monoclinic MnSbO2I (space group P2_1/m, No. 11) was studied in DFT-PBEsol (remark: not the ground state), where its electron effective mass equals 0.96 m_e.